At the PBEsol+D3(BJ)+SOC level, tetragonal SnAgBaNaSe<sub>4</sub> (No. 82) (remark: without LO-TO splitting) shows a top zone-centre optical mode of 239 cm-1.

According to DFT (r2SCAN), AgRh3Ni3Pt2 (Cm) has a density of 13.24 g/cm³, a mean nearest-neighbour distance of 2.599 Å, a lattice parameter a of 11.49 Å, a unit-cell edge length b of 3.730 Å, a cell length c of 8.119 Å and a cell angle beta (conventional cell) of 134.9 °.

According to r2SCAN+rVV10, orthorhombic AlCoRuZr (No. 44) has a volume per atom of 14.4 A^3/atom.

According to r2SCAN+rVV10, tetragonal NiCaPN (No. 129) has a volume per atom of 13.3 A^3/atom.

According to DFT (PBEsol), an Au<sub>Zn</sub> center in tetragonal ordered Mg<sub>0.5</sub>Zn<sub>0.5</sub>SiP<sub>2</sub> (No. 82) (substitution level 1/5) (remark: doubtful: the moment doesn't fit the electron count, so bands are partly filled on this k-mesh) has a net μ<sub>spin</sub> per cell of 0.886 μB and a maximum site-projected spin moment of 0.127 μB.

According to hybrid DFT (HSE06), the (110) surface of BaTiV2O8 (C2/m) (14.1 Å film) has a theoretical lowest direct band-gap energy E<sub>dir</sub> of 2.297 eV.

At the rev-vdW-DF2 level, tetragonal Co<sub>5</sub>Rh<sub>4</sub> (No. 139) (remark: doubtful: it includes the strain energy of another functional's geometry) shows a formation energy from the elements of 0.07 eV per atom.

According to DFT-LDA, an As<sub>Se</sub> center (site 4 of 4) in orthorhombic LaSe<sub>2</sub> (No. 28) (substitution level 1/16) (remark: doubtful) has a net μ<sub>spin</sub> per cell of 0.000 μB and a maximum site-projected spin moment of 0.000 μB.

According to HISS, rhombohedral GaCuPdCa (No. 160) has an electronic DOS in a window of about ±0.4 eV centered on the Fermi energy of 0.357 states/eV per atom.

At the DFT (r2SCAN) level, monoclinic Al<sub>2</sub>BaO<sub>4</sub> (No. 5) (remark: doubtful: the cell is unstable against strain in DFT) shows a bulk elastic modulus of 95 GPa.

At the HISS level, monoclinic Mn<sub>2</sub>Pt<sub>2</sub>PdCo<sub>4</sub> (No. 12) shows a magnetization M of 1.86 μB per atom.

At the DFT-LDA level, a Sc<sub>Zr</sub> center (13-fold site) in trigonal Bi<sub>2</sub>RuZr<sub>6</sub> (No. 157) (substitution level 1/18) shows an electronic DOS in a window of about ±0.4 eV centered on the Fermi energy of 0.935 states/eV per atom.

At the DFT (r2SCAN) level, monoclinic ordered Hg<sub>0.25</sub>Mg<sub>0.25</sub>Zn<sub>0.5</sub>Te (No. 6) shows a bulk elastic modulus of 44 GPa.

According to DFT-LDA, tetragonal Zr<sub>2</sub>YN<sub>3</sub>(001) surface (No. 139) (13.9 Å thick) (remark: doubtful) has a work function φ of 2.83 eV.

At the r2SCAN+SOC level, orthorhombic ordered Sr<sub>2</sub>Al<sub>1.5</sub>Ga<sub>1.5</sub> (No. 38) shows an electronic DOS in a window of about ±0.4 eV centered on the Fermi energy of 0.552 states/eV per atom.

According to DFT (r2SCAN), an In<sub>i</sub><sup>0</sup> center in tetragonal ordered In<sub>0.5</sub>Ga<sub>0.25</sub>Al<sub>0.25</sub>As (No. 121) (40-atom supercell, referenced to the pure elements) (remark: doubtful) has a formation energy of 2.80 eV.

At the optB88-vdW level, rhombohedral Al<sub>3</sub>Ga<sub>4</sub>P<sub>3</sub>Sb<sub>4</sub> (No. 160) (remark: doubtful: it includes the strain energy of another functional's geometry) shows a formation energy from the elements of -0.26 eV per atom.

According to PET-OMat-S (machine-learned potential), a V<sub>Al</sub><sup>0</sup> center in triclinic AlCo<sub>3</sub>Si<sub>5</sub> (No. 2) (36-atom supercell, referenced to the pure elements) has a formation energy of 1.77 eV.

According to MS0, a V<sub>Ta</sub><sup>0</sup> center (next to 14 Ta) in a sheet of Ta<sub>5</sub>Se<sub>2</sub> (Se-rich limit, 28-atom supercell) (remark: doubtful: it includes the strain energy of another functional's geometry) has a formation energy of 4.05 eV.

At the HISS level, a nanosheet of GaRhSe<sub>3</sub> shows an E<sub>vac</sub> − E<sub>CBM</sub> of 4.42 eV.

At the PBEsol+DMFT level, tetragonal Ga<sub>2</sub>Co<sub>2</sub>Sr (No. 129) shows a largest paramagnetic-state d-shell local moment at long times of 0.237 μB, a largest unscreened (instantaneous) d-shell local moment of 1.418 μB and an effective mass enhancement of 1.464.

According to DFT-LDA, a Sc<sub>Al</sub> center in trigonal AlCo<sub>2</sub>Si<sub>2</sub> (No. 164) (substitution level 1/9) has an electronic DOS in a window of about ±0.4 eV centered on the Fermi energy of 0.355 states/eV per atom.

At the MS0 level, hexagonal Ru<sub>3</sub>Mo (No. 194) shows an electronic DOS in a window of about ±0.4 eV centered on the Fermi energy of 0.938 states/eV per atom.

At the HISS level, hexagonal GaAuZr(11-20) surface (No. 187) (8.7 Å thick) (remark: doubtful: it includes the strain energy of another functional's geometry) shows a specific surface energy of 1.94 J m-2.

At the optPBE-vdW level, a Cd<sub>Zn</sub> center in tetragonal ZnY<sub>3</sub> (No. 123) (substitution level 1/8) (remark: doubtful: it includes the strain energy of another functional's geometry) shows a substitutional energy of 0.17 eV.

At the hybrid DFT (HSE06) level, tetragonal Mn<sub>2</sub>GdSi<sub>2</sub>(100) surface (No. 139) (3.9 Å thick) shows an electronic DOS in a window of about ±0.2 eV centered on the Fermi energy of 0.452 states/eV per atom, a spin polarisation in the vicinity of the Fermi level of 33.15 % and a maximum site-projected spin moment of 7.164 μB.

According to DFT (PBEsol), orthorhombic WNbTaSi<sub>6</sub>(010) surface (No. 42) (8.0 Å thick) has a work function φ of 4.30 eV.

At the DD-PBE0 level, a H<sub>O</sub> center (5-fold site) in orthorhombic ZrCa<sub>2</sub>O<sub>4</sub> (No. 55) (substitution level 1/16) shows a theoretical widest DOS gap near the Fermi level E<sub>F</sub> of 4.335 eV, a theoretical ε(lowest unoccupied) − ε(highest occupied) of 1.727 eV, a net μ<sub>spin</sub> per cell of 1 μB and a maximum site-projected spin moment of 0.234 μB.

According to PBEsol+DMFT, a Ga<sub>Si</sub> center in triclinic NiCu<sub>4</sub>Si<sub>2</sub>S<sub>7</sub> (No. 1) (substitution level 1/4) has a largest paramagnetic-state d-shell local moment at long times of 0.628 μB and a largest unscreened (instantaneous) d-shell local moment of 1.084 μB.

At the DFT (PBEsol) level, tetragonal Cu<sub>3</sub>Ag<sub>2</sub>(100) surface (No. 129) (11.5 Å thick) shows a specific surface energy of 1.51 J m-2.

According to DFT (PBEsol), a neutral Ge-on-Co antisite in CoNbGe2 (P4/nmm) (32-atom cell, from the pure elements) has a formation energy of 1.36 eV.

According to HSE12, an Ag<sub>Mo</sub> center in scheelite-type MoSrO<sub>4</sub> (substitution level 1/4) has a theoretical ε(lowest unoccupied) − ε(highest occupied) of 2.109 eV, a net μ<sub>spin</sub> per cell of 3 μB and a maximum site-projected spin moment of 0.737 μB.